Task: estimate the r2SCAN result for substitutional titanium on the indium site with additional hydrogen in the vicinity of the amorphous Al₂O₃/bixbyite In₂O₃(001) interface (3.7 Å away from interface 1, within the bixbyite In₂O₃) (remark: one site in one model; shallow levels aren't counted).
Answer: charge state q of lowest formation energy for EF from VBM to CBM of bixbyite In₂O₃ 2 e